Simulation summary

Ga3Al2P5 in R3m, (11-20) surface, 7.7 Å film by DFT-r2SCAN (remark: doubtful: it includes the strain energy of another functional's geometry) -> γ<sub>surf</sub> 1.0 J m-2